HSE06 ΔSCF on r²SCAN+rVV10 geometries predicts that a C atom (in C5HF6O2; bonded to O and 2 C; one of 2 alike) of reacted hexafluoroacetylacetone (enol) (split into C5HF6O2 (on Hf) and H (on O)) on aminated monoclinic HfO2(001), with 3.8 bridging NH2 and 3.8 bridging OH per nm² (coverage 0.95 per nm²) (remark: not checked against measurements; the surface is metastable, as it has a lower form; other products may be lower; less sure, as electrons probably drifted into a level that the hole pulls down) has a core-level C 1s binding-energy shift (relative to C bonded to O and 2 C in gaseous Hhfac, a mean over 2 such atoms) of -2.36 eV.

PBEsol ΔSCF on r²SCAN+rVV10 geometries gives a C atom (bonded to 2 H, O and C) of intact adsorbed EtOH on pristine surface of amorphous Al₂O₃ (adsorbate coverage of 0.90 per nm²) (remark: not checked against measurements; one small patch, and a learned potential made the glass; at best metastable, as a reacted form is lower) a C 1s BE shift vs. the C bonded to C, O and 2 H in ethanol vapour of 0.80 eV.

PBEsol ΔSCF on r²SCAN+rVV10 geometries predicts that a C atom (in C6H16NSi; bonded to 3 H and C; one of 4 alike) of reacted SiH3(NiPr2) (split into C6H16NSi (on O) and H (on Si)) on amorphous SiO2 with 4.1 OH per nm² (coverage 0.69 per nm²) (remark: not checked against measurements; one small patch, and a learned potential made the glass; the surface is metastable, as it has a lower form; other products may be lower) has a C 1s core-level shift with respect to C bound to 3 H and another C in gaseous SiH₃(NiPr₂) of -0.23 eV.

PBEsol ΔSCF on r²SCAN+rVV10 geometries gives a C atom (bonded to 2 H and 2 C; one of 2 alike) of intact adsorbed BuPO3H2 on (2×2)-O/Ru(0001) (0.25 ML, hcp hollow) (adsorbate coverage of 0.57 per nm²) (remark: not checked against measurements) a core-level C 1s binding-energy shift (relative to C bonded to 2 H and 2 C in gaseous BuPO3H2, a mean over 2 such atoms, after adding the adsorbate-free surface's work function) of -1.15 eV.

PBEsol ΔSCF on r²SCAN+rVV10 geometries gives a C atom (bonded to O and Ru; one of 3 alike) of intact adsorbed tricarbonyl(1,3-cyclohexadiene)ruthenium on (1̄11)-oriented monoclinic ZrO₂ after surface hydroxylation (4.5 × 10¹⁴ OH/cm² in bridging sites) (adsorbate coverage of 0.75 per nm²) (remark: not checked against measurements) a core-level C 1s binding-energy shift (relative to C bonded to O and Ru in gaseous Ru(chd)(CO)3) of -0.62 eV.

r²SCAN ΔSCF on r²SCAN+rVV10 geometries predicts that a C atom (in CH3; bonded to 3 H, and to 3 Co of the surface; one of 3 alike) of the adsorbed product of the step AlMe* → Al* + Me* (earlier: AlMe3 monomer dissociates at its bond to Me, then the fragment gives Me to the face) on clean Co(0001) (adsorbate coverage of 1.19 per nm²) (remark: not checked against measurements; the product may have lower forms) has a vacuum-referenced C 1s BE shift (adsorbate-free substrate's work function added) from the vapor-phase AlMe3 value for C with bonds to 3 H and Al of -0.56 eV, an initial-state part of the C 1s shift (relative to C bonded to 3 H and Al in gaseous AlMe3, after adding the adsorbate-free surface's work function) of 2.65 eV and a final-state (screening) part of the C 1s shift (relative to C bonded to 3 H and Al in gaseous AlMe3, after adding the adsorbate-free surface's work function) of -3.21 eV.

r²SCAN ΔSCF on r²SCAN+rVV10 geometries predicts that a C atom (bonded to 3 H and C; one of 4 alike) of intact adsorbed Zr(NEtMe)4 on bare Si(100), with buckled dimers (p(2×2)) (coverage 0.42 per nm²) (remark: not checked against measurements; partly dissociated, with a bond stretched by over 18%) has a C 1s binding energy shift vs. C bonded to 3 H and C in gas-phase TEMAZ of 0.19 eV, an initial-state part of the C 1s shift (relative to C bonded to 3 H and C in gaseous Zr(NEtMe)4) of 1.29 eV and a final-state (screening) part of the C 1s shift (relative to C bonded to 3 H and C in gaseous Zr(NEtMe)4) of -1.10 eV.